DFT results

AgCu2GaS4 (space group I-42m) by PET-OMat-S (machine-learned potential) => formation enthalpy -0.33 eV/atom
Ca$_4$MgTe$_5$ (space group Immm, no. 71) by HSE06 hybrid DFT => calculated minimum vertical band gap 2.656 eV
Nb$_2$W$_3$Ta$_4$ (space group P$\bar{3}$m1, no. 164) by optB88-vdW => mean density of states in a window of roughly ±0.2 eV centred on E$_F$ 0.936 states/eV per atom
TlGaSSe (space group C2/m, no. 12), +1.5% [100] uniaxial strain by r2SCAN+rVV10 => strain energy 0.796 meV/atom, σ (uniaxial, tension positive) 0.714 GPa
B-type yttrium(III) oxide, +1.5% [100] uniaxial strain by DFT (PBEsol) => calculated minimum vertical band gap 4.177 eV [measured: unstrained Y2O3 (Ia-3): band gap 5.7 eV]
D022 VNi$_3$ by AM05 => lowest zone-center optical phonon frequency (negative if imaginary) 230.7 cm-1
VRuPtPd (space group Pmmm, no. 47), using the TaRuPtPd cell parameters by HSE06 hybrid DFT => lowest zone-center optical phonon frequency (negative if imaginary) -108.7 cm-1
Ba$_2$Ta$_2$O$_7$ (space group C2/m, no. 12) by r2SCAN meta-GGA => formation enthalpy -3.16 eV/atom